Simulation summary

Task: estimate the HISS result for an O vacancy with 2 La occupying the place of 2 neighboring Hf in the interfacial region of amorphous HfO2 on amorphous In2O3 (1.0 Å from interface 1 on the amorphous HfO2 side) (remark: one site in one model; shallow levels aren't counted).
Answer: most stable defect charge state with the Fermi energy at the amorphous In2O3 valence-band edge 2 e and thermodynamically stable charge state for E_F at the a-In2O3 CBM 0.00 e